PBEsol gives cubic WNa2Br6 (Fm-3m, no. 225) a density of states within about 0.2 eV of the Fermi energy of 0.907 states/eV per atom.

r²SCAN+rVV10 gives rhombohedral La2CF2 (R-3m, no. 166) a computed band-gap energy of 1.01 eV.

r²SCAN gives In3GaP3Sb (Amm2) a volume of 26.5 Å3/atom.

PBEsol predicts that hexagonal CdPd2 (P6_3/mmc, no. 194) has a B0 of 151 GPa.

r²SCAN predicts that rhombohedral Pd4Ni3Co (R3m, no. 160) has a volume of 13.1 Å3/atom.

HSE06 gives orthorhombic ordered Ge0.375Si0.625 (Pmm2, no. 25) a computed band-gap energy of 0.93 eV.

PBEsol+DMFT gives MgCo2 (Fd-3m) a maximum long-time d-shell magnetic moment in the paramagnetic phase of 0.666 μ_B, a largest instantaneous d-shell magnetic moment of 1.512 μ_B and a mass enhancement m*/m of 2.312.

HSE06 predicts that tetragonal Pd9Fe2Hf (P4/mmm, no. 123) (under biaxial strain of +1% in the (110) plane) has a magnetic moment of 0.76 Bohr magnetons per atom.

PBEsol predicts that tetragonal In2Co2Ir2ZrHf (P-4m2, no. 115) (under biaxial strain of -2.4% in the (001) plane) has a density of states within about 0.2 eV of the Fermi energy of 0.558 states/eV per atom, a spin polarisation of the electronic states near the Fermi level of 14.47 %, a maximum site-projected spin moment of 0.727 μ_B, a magnetocrystalline anisotropy energy E_MCA (positive favors an easy axis) of -0.071 meV/atom, a uniaxial magnetocrystalline anisotropy constant Ku (positive for easy axis) of -0.723 MJ/m³ and a local orbital moment on the most magnetic species of 0.014 μ_B.

LDA gives cubic In3Lu (Pm-3m, no. 221) a B0 of 70 GPa.

r²SCAN gives Pb3Te2Br2 (C2/m) (+0.75% biaxial strain in the (001) plane) a volume of 38.8 Å3/atom.

PBEsol predicts that orthorhombic Y4CaSrO8 (Amm2, no. 38) (under biaxial strain of +1.2% in the (001) plane) has a volume of 14.4 Å3/atom.

r²SCAN gives K2AlGaS4 (C2) a computed smallest direct gap of 3.750 eV.

r²SCAN predicts that monoclinic W3TaC2N2 (Cm, no. 8) (+0.8% [001] uniaxial strain) has a maximum distance from C to its first-shell neighbors of 2.229 Å and a mean strain normal to the load axis of -0.187 %.

r²SCAN predicts that TiPtS4 (I41md) has a unit cell dimension a of 7.953 Å, a lattice constant c of 7.235 Å, a D_calc of 5.388 g/cm³ and an average nearest-neighbor distance of 2.348 Å.

LDA gives rhombohedral AuCa2O2Cl (R-3m, no. 166) (under biaxial strain of +2% in the (0001) plane) (remark: doubtful) an orientationally averaged effective hole mass (harmonic average) of 6.213 m₀.

PET-OMat-S (machine-learned potential) predicts that tetragonal TaZr4N4 (I4/m, no. 87) has a formation energy from the elements of -1.54 eV atom⁻¹.

optPBE-vdW predicts that hexagonal VHfSi (P-62m, no. 189) has a volume of 16.2 Å3/atom.

HISS predicts that orthorhombic PdNbSi (Pnma, no. 62) (+2% [100] uniaxial strain) has a computed band-gap energy of 0.00 eV.

mBEEF predicts that tetragonal SnBa (P4/mmm, no. 123) (remark: doubtful) has a density of states within about 0.2 eV of the Fermi energy of 0.436 states/eV per atom, a mean Fermi velocity ⟨vF⟩ of 8.323 10⁵ m/s and a structural energy difference relative to the P63/mmc form of -23.18 meV/atom.

HSE06 gives rhombohedral IrBa4Se6 (R-3c, no. 167) a computed band-gap energy of 0.00 eV.

PBEsol predicts that BaSrCdP2 (Cmc21) (on the lattice of BaSrZnP2) has a conduction-band effective mass of 0.37 m₀.

r²SCAN+SOC predicts that orthorhombic AlAgS2 (Pna2_1, no. 33) (+1.5% [001] uniaxial strain) has a conduction-band effective mass of 0.24 m₀.

HSE06 gives K2BaSnI6 (R3) (at 1 GPa) a computed smallest direct gap of 3.656 eV.